Calculated properties

- rhombohedral intermetallic LiTaIr3 (R-3m): r2SCAN density ρ 17.11 g/cm^3, energy above the lowest-energy combination of other phases 158 meV atom⁻¹, cohesive energy 6.66 eV atom⁻¹, total DOS at the Fermi energy 0.48 per eV per atom
- tetragonal RuOsAl2Si (ruthenium osmium aluminum silicide) (I4mm): r2SCAN density ρ 9.36 g/cm^3, energy above the lowest-energy combination of other phases 5 meV atom⁻¹, cohesive energy 5.93 eV atom⁻¹, total DOS at the Fermi energy 0.02 per eV per atom
- trigonal Cu4Sn3As (copper tin arsenide) (P3m1): r2SCAN+rVV10 density ρ 7.95 g/cm^3, cohesive energy 3.72 eV atom⁻¹, total DOS at the Fermi energy 0.332 per eV per atom
- orthorhombic intermetallic YCo3Ga2 (Cmmm): r2SCAN density ρ 7.49 g/cm^3, energy above the lowest-energy combination of other phases 94 meV atom⁻¹, cohesive energy 4.29 eV atom⁻¹, total DOS at the Fermi energy 0.33 per eV per atom
- HgZn3Te4 (P-43m): r2SCAN density ρ 6.24 g/cm^3, energy above the lowest-energy combination of other phases 11 meV atom⁻¹, cohesive energy 2.21 eV atom⁻¹
- orthorhombic CsPt5SnTe2 (cesium platinum tin telluride) (Pmma): r2SCAN density ρ 11.57 g/cm^3, cohesive energy 4.58 eV atom⁻¹, total DOS at the Fermi energy 0.31 per eV per atom
- orthorhombic nickel orthogermanate (Ni2GeO4) (Pnma): r2SCAN+U density ρ 5.65 g/cm^3, energy above the lowest-energy combination of other phases 48 meV atom⁻¹
- orthorhombic Rb4W4O13 (rubidium tungsten oxide) (Cmcm): r2SCAN density ρ 7.36 g/cm^3, energy above the lowest-energy combination of other phases 81 meV atom⁻¹, cohesive energy 5.69 eV atom⁻¹, total DOS at the Fermi energy 0.17 per eV per atom
- monoclinic NaTiS4 (sodium titanium sulfide) (C2/c): r2SCAN+rVV10 density ρ 2.41 g/cm^3, energy above the lowest-energy combination of other phases 135 meV atom⁻¹, cohesive energy 4.07 eV atom⁻¹
- Ca2Y3Ni10Ir2 (Imm2): r2SCAN density ρ 8.08 g/cm^3, energy above the lowest-energy combination of other phases 61 meV atom⁻¹, cohesive energy 4.86 eV atom⁻¹, total DOS at the Fermi energy 0.76 per eV per atom
- monoclinic Ag2 Hg1 Se3 Si1 Te1 (Cm): r2SCAN+rVV10 density ρ 6.36 g/cm^3, energy above the lowest-energy combination of other phases 51 meV atom⁻¹, cohesive energy 3.05 eV atom⁻¹
- monoclinic NiIrGe2 (nickel iridium germanide) (P2_1): r2SCAN+rVV10 density ρ 12.09 g/cm^3, energy above the lowest-energy combination of other phases 208 meV atom⁻¹, cohesive energy 5.30 eV atom⁻¹, total DOS at the Fermi energy 0.48 per eV per atom
- Fe6RuPd (P4mm): r2SCAN density ρ 9.04 g/cm^3, energy above the lowest-energy combination of other phases 62 meV atom⁻¹, cohesive energy 4.77 eV atom⁻¹, total DOS at the Fermi energy 0.77 per eV per atom
- monoclinic Ca1 O4 Sb2 (C2/m): r2SCAN density ρ 4.80 g/cm^3, energy above the lowest-energy combination of other phases 2 meV atom⁻¹, cohesive energy 4.67 eV atom⁻¹
- orthorhombic Sr3Ge4 (strontium germanide) (Cmcm): r2SCAN density ρ 4.57 g/cm^3, energy above the lowest-energy combination of other phases 63 meV atom⁻¹, cohesive energy 3.58 eV atom⁻¹, total DOS at the Fermi energy 0.13 per eV per atom
- monoclinic HgGaF5 (mercury gallium fluoride) (C2/c): r2SCAN+rVV10 density ρ 6.49 g/cm^3, energy above the lowest-energy combination of other phases 41 meV atom⁻¹, cohesive energy 3.53 eV atom⁻¹
- orthorhombic intermetallic Zr4Mn3Fe3Ni2 (Amm2): r2SCAN density ρ 7.37 g/cm^3, energy above the lowest-energy combination of other phases 4 meV atom⁻¹, cohesive energy 4.89 eV atom⁻¹, total DOS at the Fermi energy 0.41 per eV per atom
- tetragonal Ni5AlP (nickel aluminum phosphide) (P4/mmm): LDA density ρ 7.73 g/cm^3, total DOS at the Fermi energy 0.15 per eV per atom
- Ag7CuMnGa7O8S8 (P1): r2SCAN density ρ 4.93 g/cm^3, energy above the lowest-energy combination of other phases 122 meV atom⁻¹, cohesive energy 3.92 eV atom⁻¹
- orthorhombic Ni3 P1 Si5 (Imm2): r2SCAN density ρ 4.85 g/cm^3, energy above the lowest-energy combination of other phases 98 meV atom⁻¹, cohesive energy 4.79 eV atom⁻¹, total DOS at the Fermi energy 0.32 per eV per atom
- rhombohedral KTaN2 (potassium tantalum nitride) (R-3m): r2SCAN+rVV10 density ρ 7.61 g/cm^3, energy above the lowest-energy combination of other phases 59 meV atom⁻¹, cohesive energy 5.79 eV atom⁻¹
- trigonal Al13 P10 S3 Sb1 (P3): r2SCAN+rVV10 density ρ 2.54 g/cm^3, cohesive energy 4.32 eV atom⁻¹
- Pt6Si (P4/mmm): r2SCAN+rVV10 density ρ 18.64 g/cm^3, cohesive energy 6.24 eV atom⁻¹, total DOS at the Fermi energy 0.741 per eV per atom
- hexagonal Ni3In: r2SCAN+rVV10 density ρ 9.64 g/cm^3, cohesive energy 4.41 eV atom⁻¹, total DOS at the Fermi energy 0.657 per eV per atom
- Na3TlLa4Se8 (R-3m): r2SCAN+rVV10 density ρ 5.18 g/cm^3, energy above the lowest-energy combination of other phases 17 meV atom⁻¹, cohesive energy 4.67 eV atom⁻¹
- Sr4CdSn11O16 (P1): r2SCAN density ρ 5.77 g/cm^3, energy above the lowest-energy combination of other phases 101 meV atom⁻¹, cohesive energy 4.60 eV atom⁻¹
- monoclinic CoNi3Ge4 (cobalt nickel germanide) (Pm): r2SCAN density ρ 8.29 g/cm^3, energy above the lowest-energy combination of other phases 0 meV atom⁻¹, cohesive energy 4.50 eV atom⁻¹, total DOS at the Fermi energy 0.30 per eV per atom
- monoclinic Mg2FeTi3N6 (magnesium iron titanium nitride) (C2/m): r2SCAN density ρ 4.76 g/cm^3, energy above the lowest-energy combination of other phases 26 meV atom⁻¹, cohesive energy 5.61 eV atom⁻¹, total DOS at the Fermi energy 0.18 per eV per atom
- tetragonal intermetallic Fe4Ni3Pt2 (I4/mmm): r2SCAN density ρ 11.76 g/cm^3, energy above the lowest-energy combination of other phases 100 meV atom⁻¹, cohesive energy 5.02 eV atom⁻¹, total DOS at the Fermi energy 0.71 per eV per atom
- monoclinic Cl1 Hf2 O5 Y1 (P2_1/c): r2SCAN+rVV10 density ρ 7.73 g/cm^3, energy above the lowest-energy combination of other phases 30 meV atom⁻¹, cohesive energy 7.41 eV atom⁻¹
- triclinic Tb6PtI10 (terbium platinum iodide) (P-1): r2SCAN+rVV10 density ρ 6.36 g/cm^3, energy above the lowest-energy combination of other phases -14 meV atom⁻¹
- tetragonal Sr2CuRuO6 (strontium copper ruthenium oxide) (P4/mbm): r2SCAN density ρ 6.14 g/cm^3, cohesive energy 4.98 eV atom⁻¹, total DOS at the Fermi energy 0.14 per eV per atom